When the point defect Al_{Cu}^{0} in orthorhombic NiCuAl (Imm2) (27-atom cell) is calculated with AM05, the density of states within about 0.4 eV of the Fermi energy is 0.432 states/eV per atom.
When rhombohedral AuInO2 (R-3m) is calculated with AM05, the density of states within about 0.4 eV of the Fermi energy is 0.174 states/eV per atom.